Computed values

[GFN1-xTB (tight binding)] ordered Sn₀.₂₅Ge₀.₇₅ (Fmm2): shear modulus (Hill average) = 19.90 GPa, Young's modulus (Hill average) = 54.15 GPa, Poisson's ratio (Hill average) = 0.360, Vickers hardness (empirical estimate) = 3.005 GPa, longitudinal speed of sound in a polycrystal = 4.215 km/s, transverse speed of sound in a polycrystal = 1.970 km/s
[PET-OMat-S (machine-learned potential)] Ag1 Co1 (P6̄m2): shear modulus (Hill average) = 43.21 GPa, Young's modulus (Hill average) = 116.2 GPa, elastic constant C11 = 205.7 GPa, elastic constant C12 = 119.2 GPa, elastic constant C13 = 69.20 GPa, elastic constant C33 = 203.1 GPa
[PET-OMat-S (machine-learned potential)] TiTaGe2Si2 (C2): shear modulus (Hill average) = 99.55 GPa, Young's modulus (Hill average) = 243.1 GPa, Poisson's ratio (Hill average) = 0.221, longitudinal speed of sound in a polycrystal = 5.991 km/s, transverse speed of sound in a polycrystal = 3.586 km/s, elastic Debye temperature = 475.0 K
[MACE-MPA-0 (machine-learned potential)] As3 Ga2 In4 P3 (Cm): shear modulus (Hill average) = 27.53 GPa, Young's modulus (Hill average) = 71.91 GPa, highest zone-centre vibration of the computed cell = 328.5 cm⁻¹, Poisson's ratio (Hill average) = 0.306, Vickers hardness (empirical estimate) = 4.157 GPa, longitudinal speed of sound in a polycrystal = 4.498 km/s
[PET-OMAD-S (machine-learned potential)] ordered Sn₀.₇₅Si₀.₂₅S₂ (C2): shear modulus (Hill average) = 8.32 GPa, Young's modulus (Hill average) = 20.95 GPa, highest zone-centre vibration of the computed cell = 529.6 cm⁻¹, energy of mixing from SnS2 and SiS2 in the I-42d structure = -5.330 meV/atom, Poisson's ratio (Hill average) = 0.259, longitudinal speed of sound in a polycrystal = 2.756 km/s
[PET-OMAD-S (machine-learned potential)] Ag3 Pt1 (Pm3̄m): shear modulus (Hill average) = 43.10 GPa, Young's modulus (Hill average) = 117.6 GPa, energy of mixing from Pt and Ag in the Fm-3m structure = 22.27 meV/atom, Poisson's ratio (Hill average) = 0.364, longitudinal speed of sound in a polycrystal = 3.882 km/s, transverse speed of sound in a polycrystal = 1.793 km/s
[SevenNet-l3i5 (machine-learned potential)] Ni1 Sb1 Y1 (F4̄3m): shear modulus (Hill average) = 34.53 GPa, Young's modulus (Hill average) = 93.07 GPa, elastic constant C11 = 172.6 GPa, elastic constant C12 = 66.53 GPa, elastic constant C44 = 25.73 GPa, Poisson's ratio (Hill average) = 0.348
[GFN1-xTB (tight binding)] In4Ga2ScAlN8 (C2): shear modulus (Hill average) = 33.89 GPa, Young's modulus (Hill average) = 89.78 GPa, highest zone-centre vibration of the computed cell = 551.5 cm⁻¹, Poisson's ratio (Hill average) = 0.325, longitudinal speed of sound in a polycrystal = 4.667 km/s, transverse speed of sound in a polycrystal = 2.378 km/s
[PBEsol+D3] Bi1 Sb1 Se3 (R3m): shear modulus (Hill average) = 30.75 GPa, Young's modulus (Hill average) = 77.11 GPa, elastic constant C11 = 102.2 GPa, elastic constant C12 = 28.30 GPa, elastic constant C13 = 36.81 GPa, elastic constant C33 = 67.16 GPa
[PET-OMAD-S (machine-learned potential)] Li2AlBS4 (I-4): shear modulus (Hill average) = 24.45 GPa, Young's modulus (Hill average) = 64.04 GPa, highest zone-centre vibration of the computed cell = 632.5 cm⁻¹, energy of mixing from LiBS2 and LiAlS2 in the I-42d structure = 23.95 meV/atom, Poisson's ratio (Hill average) = 0.309, longitudinal speed of sound in a polycrystal = 6.369 km/s
[MACE-MPA-0 (machine-learned potential)] YCo4Ni (Cmmm): shear modulus (Hill average) = 63.30 GPa, Young's modulus (Hill average) = 166.2 GPa, highest zone-centre vibration of the computed cell = 267.3 cm⁻¹, energy of mixing from YNi5 and YCo5 in the P6/mmm structure = 17.27 meV/atom, Poisson's ratio (Hill average) = 0.313, longitudinal speed of sound in a polycrystal = 5.514 km/s
[PET-MAD-S 1.6 (machine-learned potential)] Mo5 W2 (R3̄m): shear modulus (Hill average) = 100.9 GPa, Young's modulus (Hill average) = 258.1 GPa, elastic constant C11 = 328.1 GPa, elastic constant C12 = 125.6 GPa, elastic constant C13 = 129.4 GPa, elastic constant C33 = 332.0 GPa